{"compound": "additional cobalt atom in the amorphous CaMgSi2O6 matrix", "system": "in the 0 charge state, mean over the most stable site of each cell", "method": "r2SCAN", "remark": "this method missed its lab check; a learned potential made the glass", "shortest interatomic distance from Co [Å]": 1.89}